First-principles data

According to optB86b-vdW, the (001) surface of Nb2Al3 (C2/m) (14.3 Å film) has a work function of 3.59 eV.
According to PET-OMat-S+D3(BJ) (machine-learned potential), orthorhombic Cs$_2$PdH$_2$ (Pnnm) has a bulk modulus of 12 GPa.
At the HSE06 level, orthorhombic Y$_3$Sc$_2$InN$_6$(010) surface (Cmmm) (slab thickness = 21.3 Å) shows an electron affinity of 2.55 eV.
According to r2SCAN, tetragonal Rh$_3$Sn(100) surface (I4/mmm) (slab thickness = 5.9 Å) has a calculated band gap of 0.00 eV.
According to mBEEF, tetragonal Hf$_3$Pd$_5$(110) surface (P4/mmm) (slab thickness = 4.8 Å) has a work function of 4.16 eV.
At the r2SCAN+SOC level, neutral As on the Sb site (site 2 of 3) in orthorhombic Ga$_7$AsSb$_6$ (Imm2) (28-atom cell, μ$_i$ = μ$_i$(pure element)) (remark: doubtful: it includes the strain energy of another functional's geometry) shows a defect formation energy of -0.28 eV.
According to HSE06, trigonal CoPt$_2$Ni$_3$(11-20) surface (P3m1) (slab thickness = 3.9 Å) (remark: doubtful: it includes the strain energy of another functional's geometry) has a surface energy of 1.86 J/m².
According to PET-MAD-S 1.6 (machine-learned potential), tetragonal Pd$_7$AlGe$_2$ (I4/mmm) has a shear modulus (Hill average) of 59.35 GPa, a Young's modulus (Hill average) of 157.6 GPa, an elastic constant C11 of 221.6 GPa, an elastic constant C12 of 115.2 GPa, an elastic constant C13 of 122.7 GPa and an elastic constant C33 of 204.1 GPa.
At the HSE06 level, a (11-20) film of Ta4SnC2P (about 8 Å thick (on the ordered crystal's own axes), with Si for the outermost Sn) shows a work function of 4.22 eV.
According to HSE06, orthorhombic Ba$_2$Mg$_2$PbGe (Imma) has a density of states within about 0.4 eV of the Fermi level of 0.096 states/eV per atom and an energy of mixing from BaMgPb and BaMgGe in the P4/nmm structure of 15.92 meV/atom.
According to PBEsol, neutral Al on the Sb site (site 2 of 2) in rhombohedral ordered AlAs$_{0.6}$Sb$_{0.4}$ (R3m) (40-atom cell, μ$_i$ = μ$_i$(pure element)) (remark: doubtful) has a defect formation energy of 1.97 eV.
According to r2SCAN, the (001) surface of Ca3N2 (C2/m) (15.1 Å film) has a work function of 2.50 eV.
According to r2SCAN, hexagonal Mg$_4$IrPdGe$_2$ (P-6m2) has a lattice constant a of 4.325 Å and a lattice constant c of 8.641 Å.
At the LAK level, a substitutional Zn impurity at the Hg site in rhombohedral ordered Cd$_{0.5}$Hg$_{0.5}$S (R3m) (1 in every 7 substituted) shows a calculated widest gap near the Fermi level of 0.962 eV and a calculated gap between filled and empty levels of 0.962 eV.
At the LDA level, NbMo2SSe5 (Cm) (remark: doubtful: it includes the strain energy of another functional's geometry) shows an energy of formation of -0.87 eV per atom.
According to PBEsol, a neutral Al vacancy (site 1 of 2) in In2AlN3 (P3m1) (36-atom cell, from the pure elements) (remark: doubtful) has a defect formation energy of 8.00 eV.
At the PBEsol level, cubic YScIrZn (F-43m) shows a volume of 18.7 Å³ per atom.
According to PBEsol, orthorhombic Ca$_2$Zn$_3$Ge(110) surface (Pmc2$_1$) (slab thickness = 11.4 Å) has a mean distance to the nearest neighbour of 2.679 Å, a distance between the film's outermost nuclei of 10.31 Å and a shortest distance between two atoms of 2.426 Å.
According to BEEF-vdW, monoclinic ordered Mo$_{0.25}$W$_{0.75}$Rh$_2$ (Cm) (remark: doubtful: it includes the strain energy of another functional's geometry) has an energy of mixing from MoRh2 and WRh2 in the Cmcm structure of -0.088 meV/atom.
At the PET-MAD-S 1.6 (machine-learned potential) level, triclinic Mg$_2$Hg$_4$SeS$_5$ (P1) shows a transverse speed of sound in a polycrystal of 1.573 km/s and an elastic Debye temperature of 179.4 K.
At the PBEsol level, orthorhombic Sc$_3$NiCu$_2$ (Cmmm) shows a bulk modulus of 105 GPa.
According to PBEsol, the (100) surface of KMnTe2 (I-4m2) (4.3 Å film) has a density of states within about 0.2 eV of the Fermi level of 0.297 states/eV per atom, a spin polarisation near the Fermi level of 94.99 % and a largest spin moment on one atom of 3.729 μB.
According to r2SCAN, neutral interstitial Zn in trigonal Ca$_3$Au$_4$Zn$_2$In$_2$ (P-3m1) (33-atom supercell) has a largest shift of a host atom of 0.122 Å.
At the r2SCAN level, Al substituting for Ru in SrRuO3 (I4/mcm) (25% Al) shows a lattice constant a of 5.463 Å, a lattice constant c of 7.874 Å, a mean distance from the doped site to its 6 nearest neighbours of 1.914 Å and a change in volume per atom of -3.130 %.